Simulation summary

compound	space group	theory	atomic volume [Å³ per atom]
Ag2ScGaSSe3	P1	PBEsol	24.5
BaMgZnGa2	F222	r2SCAN	23.7
Ca6Se4S	C2	MACE-MPA-0+D3(BJ) (machine-learned potential)	26.5
Rb3CdH5	I4/mcm	MACE-MPA-0 (machine-learned potential)	21.8